crystal & space group & case & theory & electronic density of states at the Fermi energy, N(E$_{F}$) [states/(eV atom)] \\
\hline
Rh & Fm-3m & randomly placed Pd atoms on Rh sites, 25.0 per 100 lattice sites & LDA on PBEsol geometries & 1.5 \\
copper & Fm-3m & randomly distributed Ti_Cu substitutional defects, concentration of 5.8 per 100 host sites & r2SCAN on PBEsol geometries & 0.40 \\